Computed values

When the etch step (*O)3SiF + CH2F2(g) → (*O)2SiF2 + *OCH2F (CH2F2 breaking the Si-O back bond) on OH-functionalized amorphous SiO2 at 4.1 OH/nm² (at the Si atom initially bonded to one F (1.58 Å) and three O (1.60, 1.61, 1.63 Å), 1.63 Å bond cleaved, 1.45 nm² surface cell) is calculated with r2SCAN+rVV10 (remark: one patch of a glass that a learned potential made; one site of one small amorphous model; the reference surface relaxed to a lower form; the surface is metastable, as it has a lower form; charges from the smooth valence density), the net charge of the gas-derived atoms at the transition state from Bader analysis is -0.08 e and the net charge of the gas-derived atoms from Bader analysis of the adsorbed product state is -0.23 e. We ran HSE06 ΔSCF on r2SCAN+rVV10 geometries on a Si atom (in Cl5Si2; bonded to 2 Cl and Si, and to O of the surface) of reacted Si2Cl6 (split into Cl5Si2 (on O) and Cl (on Ga)) on InGaZnO4 (amorphous, 6.9 surface OH per nm²) (at a coverage of 0.86/nm²) (remark: its lab check passed, but had no case like this; one small patch, and a learned potential made the glass; the surface is metastable, as it has a lower form; other products may be lower) and found that its binding energy Eb of the silicon 2p3/2 level with respect to the vacuum level of the surface without adsorbates (calibrated to one measured line) is 107.58 eV. When the reaction Ti(NMe2)4 → Ti(NMe2)3* + NMe2* (Ti(NMe2)4 = tetrakis(dimethylamido)titanium) at a full inhibitor layer of acetic acid (bound by AcOH → C2H3O2* + ½ H2; 7.6 per nm²), less one molecule per cell, on pristine Ru(0001) (1.57 nm² periodic slab model) is calculated with rev-vdW-DF2//r2SCAN+rVV10 (remark: not checked against measurements; a surface atom is drawn up, over an unknown barrier; from a constrained structure, not a true saddle), the apparent barrier (transition state vs. separated reactants) is 5.93 eV, the reaction barrier from the adsorbed state is 6.42 eV and the TS energy on the inhibited surface relative to that on the uninhibited surface, each at its best site is 8.24 eV. When a carbon substitutional on oxygen in baddeleyite-type hafnium oxide (O site with Hf coordination number 3 and average bond distance 2.08 Å, supercell moment 1 μB for charge +3, 0 μB for charge +2) is calculated with DD-r2SCAN + one-dimensional multiphonon theory with HSE06 coupling (remark: it has rearranged away from the named sites; one charge is never the lowest (negative U); the spin is unsure; other routes probably dominate; such values missed their lab check badly, and real capture can be far faster), the σn (direct multiphonon, 300 K, q = +3) is 6.2e-22 cm². We ran DFT (r2SCAN) on the recoil ejection of F from the surface of Cl-capped Si(111) (one Cl per first-layer Si) functionalized with 5.2 F per nm² by displacement of Cl (momentum imparted along the outward normal to F lying 0.45 Å below the uppermost atom and held to the surface by 1 F-Si bond, 1.15 nm² surface cell at 0 K) (remark: Bader's method divides the host's own bonds unreliably) and found that its mean Bader charge on the bonded Si neighbors before the kick is 0.76 e. When Mg on Al's site in alpha-Al2O3 (space group R-3c) (charge 0, spin 1/2, about C1 symmetry, nucleus: Al with 6 O at 1.83 to 1.98 Å, 1.87 Å from the atom with the most spin) is calculated with r2SCAN on HSE06 geometries, the ²⁷Al nuclear quadrupole coupling constant (NQCC) is -2.36 MHz and the spin-up minus spin-down electron count in the atom's Voronoi cell is -0.007 electrons. We ran TASK on V_O near the SiO2/Si(111) interface (within a-SiO2, 5.6 Å beyond interface 2, first shell of 2 Si) (remark: one site in one model; one charge is only metastable; the same calculation in HSE06 missed its lab check) and found that its trap energy ET − EV for the +2/+1 transition, referenced to the Si valence band is -0.45 eV, its trap energy ET − EV for the +2/0 transition, referenced to the Si valence band is -1.67 eV and its trap energy ET − EV for the +1/0 transition, referenced to the Si valence band is -2.89 eV. We ran RPBE on sulfur at the Σ11 (113)[1-10] symmetric tilt boundary of body-centered cubic Mo (0.99 nm² per solute atom) (remark: the same calculation in r2SCAN missed its lab check) and found that its segregation energy at the most stable site, relative to a substitutional site in bulk Mo (negative = favorable segregation) is -2.45 eV.